First-principles data

[DFT (PBEsol)] Pb4 Se1 Te4 Zn1 in I4/mmm: bulk modulus = 40 GPa
[DFT (PBEsol)] Li2 Se3 U1 in C2/m: bulk modulus = 38 GPa
[PET-OMat-S (machine-learned potential)] Ba2 O6 Ru1 Sr1 in Fm-3m: bulk modulus = 102 GPa
[DFT (PBEsol)] Ga2 Ge1 O6 Zn1 in R3: bulk modulus = 205 GPa
[DFT (r2SCAN)] C4 Mo1 V3 in P4/mmm, fixed V3CrC4 cell: bulk modulus = 420 GPa
[PET-OMat-S (machine-learned potential)] ordered YGa0.5Al0.5 in P4/mmm: bulk modulus = 65 GPa
[DFT (PBEsol)] Al3ScO6 in R-3: bulk modulus = 208 GPa
[PET-OMat-S (machine-learned potential)] Cs2 Hg2 Te3 in C2/m: bulk modulus = 11 GPa
[DFT (r2SCAN)] Cd5 Mg1 S3 Te3 in P3m1, fixed MgHg5S3Te3 cell: bulk modulus = 44 GPa
[DFT (r2SCAN)] Al2 Ge1 Mn1 O6 in R3, fixed MnAl2SnO6 cell: bulk modulus = 167 GPa
[DFT (LDA)] Pb2 Rh1 in Fm-3m: bulk modulus = 97 GPa
[PET-OMAD-S (machine-learned potential)] Hg1 Mg2 S2 Te1 in P3m1: bulk modulus = 47 GPa
[PET-OMat-S (machine-learned potential)] Co3 Fe1 in Pmmn: bulk modulus = 142 GPa
[DFT (r2SCAN)] Cu1 Si1 Ta1 in P63/mmc, fixed HfCuSi cell: bulk modulus = 138 GPa
[DFT (r2SCAN)] Rh7 Zn1 in Fm-3m: bulk modulus = 259 GPa
[SevenNet-l3i5 (machine-learned potential)] FeNi4Zn3 in P4/mmm: bulk modulus = 153 GPa
[PET-OMAD-S (machine-learned potential)] Cu2 Ge3 in P63/mmc, fixed Au2Ge3 cell: bulk modulus = 32 GPa
[MACE-MPA-0 (machine-learned potential)] SrPdCuZn in R3m: bulk modulus = 42 GPa
[PET-MAD-S 1.6 (machine-learned potential)] C1 Ge1 Si8 in R3m, fixed SnSi8C cell: bulk modulus = 75 GPa
[DFT (PBEsol)] Ba1 O6 Pb1 Sn2 in Amm2: bulk modulus = 137 GPa
[DFT (r2SCAN)] Al1 Ni2 Sc3 in P4/mmm: bulk modulus = 99 GPa
[PET-OMat-S (machine-learned potential)] Co1 Gd1 Ge3 in I4mm: bulk modulus = 96 GPa
[r2SCAN+D3(BJ)] Hf1 S2 Se4 Sn2 in P3m1: bulk modulus = 34 GPa
[DFT (PBEsol)] Co2 Fe1 Ga3 in P4/mmm: bulk modulus = 202 GPa
[PET-OMat-S (machine-learned potential)] Ga4 Pd3 Sr2 Zn1 in P-4m2: bulk modulus = 70 GPa
[DFT (PBEsol)] Pb1 W3 in Pm-3n: bulk modulus = 248 GPa
[DFT (PBEsol)] Ir2 Ni1 Pt1 in P4/mmm: bulk modulus = 323 GPa
[SevenNet-l3i5 (machine-learned potential)] La6GaPb2 in Amm2 (remark: doubtful: it relaxed to a cell whose proportions differ from the given one's by over 8%): bulk modulus = 39 GPa
[GAM] Cd5 Mg1 Se2 Te4 in P3m1: bulk modulus = 32 GPa
[DFT (PBEsol)] hcp copper: bulk modulus = 165 GPa; vs measured: Cu (fcc, Fm-3m): bulk modulus 140 GPa
[PET-OMat-S (machine-learned potential)] Ba1 La2 Pt1 in R-3m: bulk modulus = 16 GPa
[DFT (PBEsol)] Co1 Mn1 in P4/mmm, fixed IrMn cell: bulk modulus = 44 GPa